{"compound": "RbGeS2", "space_group": "#12", "method": "HSE06", "theoretical direct gap Eg^dir [eV]": 2.97}
{"compound": "Mg2CaTeO6", "space_group": "#146", "method": "HSE06", "theoretical direct gap Eg^dir [eV]": 5.15, "theoretical fundamental gap including spin–orbit effects [eV]": 4.97}